CaAgZn4 in F-43m, No. 216 was studied in DFT (r2SCAN), where its interband ε2 (3 eV) equals 11 and its interband ε2 (5 eV) equals 3.3. Within DFT (r2SCAN), ScNi4Ga in Cmmm is found to have an interband ε2 (3 eV) of 12 and an interband ε2 (5 eV) of 6.9.